DFT results

TiN(111) with a full monolayer of O at the next-layer N lattice sites and 1/3 ML H bonded to O, reaction O-H* + Hf(NMe2)4 → O-Hf(NMe2)3* + HNMe2 (Hf(NMe2)4 = tetrakis(dimethylamido)hafnium) at a full inhibitor layer of 3-hexyne (bound by hexyne + H* → C6H11*; 3.1 per nm²), 1.62 nm² cell, gas at 10 Pa
functional: transition-state theory on r2SCAN+rVV10
remark: not checked against measurements; from a constrained structure, not a true saddle; the final products' energy is unknown; with estimated vibrations
log10 of the net turnover frequency in s⁻¹ at 150 °C, neglecting competing reactions: -63.8
log10 of the net turnover frequency in s⁻¹ at 250 °C, neglecting competing reactions: -52.7
log10 of the net turnover frequency in s⁻¹ at 350 °C, neglecting competing reactions: -45.1

amorphous HfO2 with 6.7 OH per nm², reaction O-H* + Hf(MeCp)2Me2 → O-Hf(MeCp)2Me* + CH4 (Hf(MeCp)2Me2 = dimethylbis(methylcyclopentadienyl)hafnium) at a full inhibitor layer of acetylacetone (enol) (bound by Hacac + OH* → C5H7O2* + H2O; 3.3 per nm²), 1.19 nm² cell, gas at 10 Pa
functional: transition-state theory on ωB97M-V//r2SCAN+rVV10
remark: not checked against measurements; from a constrained structure, not a true saddle; one patch of a glass that a learned potential made; the final products' energy is unknown; with estimated vibrations
log10 of the net turnover frequency in s⁻¹ at 150 °C, neglecting competing reactions: -38.0
log10 of the net turnover frequency in s⁻¹ at 250 °C, neglecting competing reactions: -31.4
log10 of the net turnover frequency in s⁻¹ at 350 °C, neglecting competing reactions: -26.9

α-cristobalite SiO2(101) with 4.9 Si-H per nm², reaction Si-H* + Ru(PhEt)(Et-chd) → Si-Ru(PhEt)(Et-chd·H)* (Ru(PhEt)(Et-chd) = (1-ethyl-1,4-cyclohexadiene)(ethylbenzene)ruthenium), 1.63 nm² cell, gas at 10 Pa
functional: transition-state theory on ωB97M-V//r2SCAN+rVV10
remark: r2SCAN+rVV10 missed its lab check on sticking probabilities; a lower path may exist; the product can fall back, so it assumes a further step that takes 1 s; with estimated vibrations
log10 of the net turnover frequency in s⁻¹ at 150 °C, neglecting competing reactions: -14.9
log10 of the net turnover frequency in s⁻¹ at 250 °C, neglecting competing reactions: -12.1
log10 of the net turnover frequency in s⁻¹ at 350 °C, neglecting competing reactions: -10.3
log10 of the net turnover frequency in s⁻¹ at 450 °C, neglecting competing reactions: -9.5

bare tungsten(110), reaction MoCl5 → MoCl4* + Cl* at a full inhibitor layer of acetone (bound by acetone → C3H5O* + ½ H2; 4.7 per nm²), 1.48 nm² cell, gas at 10 Pa
functional: transition-state theory on r2SCAN+rVV10
remark: not checked against measurements; a product has no bond to the surface, and might desorb; an unconfirmed saddle; each molecule is taken to wait as the bound ion; the adsorbed precursor is ionized, so this holds only at about one per cell; the inhibitors move aside, over an unknown barrier; the product can fall back, so it assumes a further step that takes 1 s; with estimated vibrations
log10 of the net turnover frequency in s⁻¹ at 250 °C, neglecting competing reactions: -2.6
log10 of the net turnover frequency in s⁻¹ at 400 °C, neglecting competing reactions: -2.3
log10 of the net turnover frequency in s⁻¹ at 550 °C, neglecting competing reactions: -3.7

amorphous MoO3 with 4.1 OH per nm² (a model of molybdenum's native oxide), carrying the product of Mo(MeCp)(CO)2(NO) → Mo(MeCp)(CO)(NO)* + CO, reaction Mo(MeCp)(CO)(NO)* + H2 → MoH(CO)(NO)* + MeCpH, 1.46 nm² cell, gas at 10 Pa
functional: transition-state theory on rev-vdW-DF2//r2SCAN+rVV10
remark: not checked against measurements; a higher saddle may lie on the way; a lower path may exist; a spin crossing wasn't calculated; its electronic state is in doubt; one patch of a glass that a learned potential made; the precursor's own reaction is doubtful
log10 of the net turnover frequency in s⁻¹ at 150 °C, neglecting competing reactions: -15.9
log10 of the net turnover frequency in s⁻¹ at 250 °C, neglecting competing reactions: -12.2
log10 of the net turnover frequency in s⁻¹ at 350 °C, neglecting competing reactions: -9.7
log10 of the net turnover frequency in s⁻¹ at 450 °C, neglecting competing reactions: -7.9

bare amorphous Al2O3, reaction Ru(tmm)(CO)3 → Ru(tmm)(CO)2* + CO (Ru(tmm)(CO)3 = tricarbonyl(trimethylenemethane)ruthenium) at a full inhibitor layer of aniline (bound by aniline → C6H6N* + H*; 2.7 per nm²), less one molecule per cell,, 1.11 nm² cell, gas at 10 Pa
functional: transition-state theory on r2SCAN+rVV10
remark: not checked against measurements; an unconfirmed saddle; one patch of a glass that a learned potential made; with estimated vibrations
log10 of the net turnover frequency in s⁻¹ at 150 °C, neglecting competing reactions: -13.1
log10 of the net turnover frequency in s⁻¹ at 250 °C, neglecting competing reactions: -10.5
log10 of the net turnover frequency in s⁻¹ at 350 °C, neglecting competing reactions: -8.7

bare copper(100), reaction MoCl5 → MoCl4* + Cl* at a full inhibitor layer of butanethiol (bound by BuSH → C4H9S* + ½ H2; 5.9 per nm²), less one molecule per cell,, 1.01 nm² cell, gas at 10 Pa
functional: transition-state theory on optB88-vdW//r2SCAN+rVV10
remark: not checked against measurements; an inhibitor lifts off the surface, over an unknown barrier; from a constrained structure, not a true saddle; includes a rearrangement of the surface; the adsorbed precursor is ionized, so this holds only at about one per cell; the inhibitors move aside, over an unknown barrier; the product can fall back, so it assumes a further step that takes 1 s; the reference layer relaxed to a lower form; the top may be a constrained point on the way into the layer; with estimated vibrations
log10 of the net turnover frequency in s⁻¹ at 250 °C, neglecting competing reactions: -4.4
log10 of the net turnover frequency in s⁻¹ at 400 °C, neglecting competing reactions: -1.1
log10 of the net turnover frequency in s⁻¹ at 550 °C, neglecting competing reactions: -1.0

hydroxylated (0001) surface of wurtzite ZnO with 5.6 bridging OH groups per nm², reaction O-[C3H9Si]* + MoCl5 → O-MoCl4* + [C3H9Si]Cl at a full inhibitor layer of (dimethylamino)trimethylsilane (bound by SiMe3(NMe2) + H* → SiC3H9* + C2H7N; 2.8 per nm²), 1.44 nm² cell, gas at 10 Pa
functional: transition-state theory on optB88-vdW//r2SCAN+rVV10
remark: not checked against measurements; a surface atom is drawn up, over an unknown barrier; from a constrained structure, not a true saddle; may be too low, as electrons probably enter the slab's coarsely sampled conduction band; other bonds change too; the polar slab has an unscreened field; the top may be a constrained point on the way into the layer; with estimated vibrations
log10 of the net turnover frequency in s⁻¹ at 250 °C, neglecting competing reactions: -12.0
log10 of the net turnover frequency in s⁻¹ at 400 °C, neglecting competing reactions: -9.6
log10 of the net turnover frequency in s⁻¹ at 550 °C, neglecting competing reactions: -8.1

bare ruthenium(0001), reaction Ru(tmm)(CO)3 → C7H5O3Ru* + H* (by C-H scission; Ru(tmm)(CO)3 = tricarbonyl(trimethylenemethane)ruthenium) at a full inhibitor layer of phenol (bound by phenol → C6H5O* + ½ H2; 2.5 per nm²), 1.57 nm² cell, gas at 10 Pa
functional: transition-state theory on r2SCAN+rVV10
remark: not checked against measurements; assumes that the H is carried off; with estimated vibrations
log10 of the net turnover frequency in s⁻¹ at 150 °C, neglecting competing reactions: -18.6
log10 of the net turnover frequency in s⁻¹ at 250 °C, neglecting competing reactions: -15.3
log10 of the net turnover frequency in s⁻¹ at 350 °C, neglecting competing reactions: -13.0

β-Si3N4(0001) with a mixed termination of Si-H at 6.0 nm⁻² and NH at 6.0 nm⁻², reaction Ru(tmm)(CO)3 → Ru(tmm)(CO)2* + CO (Ru(tmm)(CO)3 = tricarbonyl(trimethylenemethane)ruthenium), 1.50 nm² cell, gas at 10 Pa
functional: transition-state theory on r2SCAN+rVV10
remark: this method missed its lab check on sticking probabilities; from a constrained structure, not a true saddle; with estimated vibrations
log10 of the net turnover frequency in s⁻¹ at 150 °C, neglecting competing reactions: -16.1
log10 of the net turnover frequency in s⁻¹ at 250 °C, neglecting competing reactions: -13.3
log10 of the net turnover frequency in s⁻¹ at 350 °C, neglecting competing reactions: -11.5
log10 of the net turnover frequency in s⁻¹ at 450 °C, neglecting competing reactions: -10.1

Si(100)-(2×1), with one NH2 and one H on each dimer, and every NH2 on the same side of the row, reaction N-H* + MoCl5 → N-MoCl4* + HCl, 1.18 nm² cell, gas at 10 Pa
functional: transition-state theory on HSE06-D3(BJ)//r2SCAN+rVV10
remark: r2SCAN+rVV10 missed its lab check on sticking probabilities; a higher saddle may lie on the way; includes a rearrangement of the surface; its electronic state is in doubt; other bonds change too; the adsorbed by-product has given its proton to another atom; the adsorbed molecule has a nearly broken bond; the saddle covers only part of the step; the saddle may be that of another motion
log10 of the net turnover frequency in s⁻¹ at 150 °C, neglecting competing reactions: -9.7
log10 of the net turnover frequency in s⁻¹ at 250 °C, neglecting competing reactions: -4.9
log10 of the net turnover frequency in s⁻¹ at 350 °C, neglecting competing reactions: -1.7
log10 of the net turnover frequency in s⁻¹ at 450 °C, neglecting competing reactions: 0.4